First-principles data

Calculations on gaseous NiCl2(SMe2)⁺ (doublet, cation of: dichloro(dimethyl sulfide)nickel) with ωB97M-V//ωB97X-D3(BJ) (remark: a ground state's spin is unsure; spin-contaminated) yield a quartet-state electronic energy with respect to the doublet state of 0.13 eV.
Calculations on gaseous ZrCl2⁻ (doublet, anion of: zirconium dichloride) with r²SCAN-D4//ωB97X-D3(BJ) yield a quartet-state electronic energy with respect to the doublet state of 0.04 eV.
Calculations on gaseous CoCp(CO)(N2)⁺ (doublet, cation of: carbonyl(cyclopentadienyl)(dinitrogen)cobalt) with B2GP-PLYP-D3(BJ)//ωB97X-D3(BJ) (remark: spin-contaminated) yield a quartet-state electronic energy with respect to the doublet state of 0.88 eV.
With r²SCAN-D4//ωB97X-D3(BJ), we obtain for gaseous Mo(C2H4)(CO)3⁺ (doublet, cation of: tricarbonyl(ethylene)molybdenum) a quartet-state electronic energy with respect to the doublet state of 0.48 eV.